Sn₂Ge₃Si₃ (space group Cmm2) by DFT (LDA) (remark: without LO-TO splitting) -> highest phonon wavenumber at q = 0 (without LO–TO splitting) 438 cm⁻¹
NbIrCo2 (space group P4/mmm), +0.8% biaxial strain in the (110) plane by DFT-HSE06 (remark: without LO-TO splitting) -> highest phonon wavenumber at q = 0 (without LO–TO splitting) 261 cm⁻¹
Be₃Hg₂SSe₄ (space group R3m) by DFT-PBEsol (remark: without LO-TO splitting) -> highest phonon wavenumber at q = 0 (without LO–TO splitting) 608 cm⁻¹
Rb₂CaCdF₆ (space group Fm3̄m) by r²SCAN+D3(BJ) (remark: without LO-TO splitting) -> highest phonon wavenumber at q = 0 (without LO–TO splitting) 506 cm⁻¹
Cu₂InGaS₄ (space group I4̄) by DFT-r2SCAN (remark: without LO-TO splitting) -> highest phonon wavenumber at q = 0 (without LO–TO splitting) 341 cm⁻¹
NaSr2AgCl6 (space group R3) by DFT-r2SCAN (remark: without LO-TO splitting) -> highest phonon wavenumber at q = 0 (without LO–TO splitting) 218 cm⁻¹
ScTlGeF6 (space group P312) by DFT-PBEsol (remark: without LO-TO splitting) -> highest phonon wavenumber at q = 0 (without LO–TO splitting) 467 cm⁻¹
Eu₂Co₄AsP₃ (space group Amm2) by DFT-r2SCAN (remark: doubtful: it relaxed to a cell whose proportions differ from the given one's by over 8%; without LO-TO splitting) -> highest phonon wavenumber at q = 0 (without LO–TO splitting) 382 cm⁻¹